First-principles data

Ru3Ga2Sb2 (space group C2/m, #12) / PET-OMat-S (machine-learned potential) / bulk modulus: 101 GPa
NiZrF6 (space group Fm-3m, #225) / PBE+U / bulk modulus: 94 GPa